gaseous CBrI⁻, doublet, anion of: bromoiodomethylene / ωB97X-D3(BJ) / C-Br distance 2.010 Å / C-I distance 2.233 Å / Br-C-I angle 105 degrees